DFT results

BiGaO3 (bismuth gallium oxide) in Pcca was studied in r2SCAN meta-GGA, where its centroid of the Bi-projected phonon DOS equals 109 cm^-1, its centroid of the Ga-projected phonon DOS equals 243 cm^-1 and its centroid of the O-projected phonon DOS equals 411 cm^-1.
Within r2SCAN with spin–orbit coupling, mobile electrons in SrBi2O6 (strontium bismuth oxide) in P63/mcm is found to have a Seebeck coefficient S at T = 300 K and doping concentration 1e+18 cm⁻³ of -390 μV/K, a Seebeck coefficient S at T = 300 K and doping concentration 1e+19 cm⁻³ of -200 μV/K and a Seebeck coefficient S at T = 300 K and doping concentration 1e+20 cm⁻³ of -64 μV/K.